Calculated properties

MnGa2AlSe6 (C2/c) by r²SCAN => electron occupation of the 3d subshell per manganese atom 5.3, band center ε_3d − E_F of occupied Mn states -3.42 eV, electron occupation of the 4s subshell per gallium atom 1.0, band center ε_4s − E_F of occupied Ga states -7.73 eV, electron occupation of the 4p subshell per gallium atom 1.7, electron occupation of the 3p subshell per aluminum atom 1.8
BaCaMgZn (F-43m) by r²SCAN => electron occupation of the 5p subshell per barium atom 6.0, band center ε_5p − E_F of occupied Ba states -13.76 eV, electron occupation of the 3d subshell per zinc atom 10, band center ε_3d − E_F of occupied Zn states -7.03 eV
LiUN2 (I41/amd) by r²SCAN => electron occupation of the 6d subshell per uranium atom 1.9, normalized first moment of the occupied U 6d projected density of states about the VBM -4.09 eV, electron occupation of the 5f subshell per uranium atom 2.6, normalized first moment of the occupied U 5f projected density of states about the VBM -1.87 eV, electron occupation of the 2p subshell per nitrogen atom 3.9, normalized first moment of the occupied N 2p projected density of states about the VBM -3.36 eV
alpha-Y2NCl3 by r²SCAN => energy offset between the first and second valence bands 0.00 eV
Ba2AlGe2 (C2/m) by r²SCAN => volume per atom 31.1 A^3/atom
NaRa4CuO4(CO3)2 (I-42m) by r²SCAN => electric field gradient V_zz at Cu -8.85 ×10²¹ V/m², asymmetry parameter of the electric field gradient at Cu 0.00, Cu NQCC (absolute value) 47.1 MHz, highest-frequency Cu NQR line 23.6 MHz, electric field gradient V_zz at C 3.00 ×10²¹ V/m², asymmetry parameter of the electric field gradient at C 0.15
Ta2Te2Se (C2/m) by r2SCAN+rVV10 => CIELAB lightness L* 68, redness (a*) -2, CIE b* 0.00, colour coordinate C* (CIELAB) 2
YSc2Pt (Immm) by r²SCAN => plasma frequency ω_p 4.24 eV, r.m.s. Fermi speed 3.82 ×10⁵ m/s, product of resistivity and mean free path 11.6 ×10⁻¹⁶ Ω m², minimum plasma frequency 3.86 eV, largest intraband plasma frequency 4.87 eV, ρ × λ (best axis) 10.9 ×10⁻¹⁶ Ω m²
Hf3NiAl3Ge2 (P-62m) by r²SCAN => distance between the nearest nickel and aluminum atoms 2.47 Å, distance between the nearest aluminum and germanium atoms 2.63 Å, distance between the nearest hafnium and nickel atoms 2.63 Å
C15H14N4O5 (P-1) by r2SCAN+rVV10 shifted to the HSE06 gap => long-wavelength index of refraction 1.81, optical permittivity ε_opt 3.28, refractive index at 589 nm 1.89, birefringence in the long-wavelength limit 0.506, birefringence at 589 nm 0.636, V-number 12
GdDyH2Br4 (P-6m2) by r2SCAN+rVV10 => separation of the two highest valence bands in the VBM spin channel 0.27 eV
Rb2ZnGeS4 (Fddd) by r2SCAN+rVV10 shifted to the HSE06 gap => long-wavelength index of refraction 1.99, optical permittivity ε_opt 3.98, refractive index at 589 nm 2.06, birefringence in the long-wavelength limit 0.109, birefringence at 589 nm 0.119, V-number 23
BaHgBr4 (I41/a) by r2SCAN+rVV10 shifted to the HSE06 gap => real part of the refractive index at 589 nm with the electric field perpendicular to c 2.05, refractive index n_c at 589 nm 2.00
La4BiSe3 (Pmmm) by r2SCAN+rVV10 => electron occupation of the 5d subshell per lanthanum atom 2.1, electron occupation of the 4f subshell per lanthanum atom 0.2, band center ε_4f − E_F of occupied La states -2.10 eV, electron occupation of the 6s subshell per bismuth atom 1.5, band center ε_6s − E_F of occupied Bi states -11.00 eV, electron occupation of the 6p subshell per bismuth atom 3.6
Fr3CuCl5 (I4/mcm) by r2SCAN+rVV10 => ⟨V_Bader⟩(Fr) 42.1 Å³, ⟨V_Bader⟩(Cu) 12.3 Å³, ⟨V_Bader⟩(Cl) 33.7 Å³
Ca2CdOsO6 (R3) by r²SCAN => D(E_F) 0.32 per eV per atom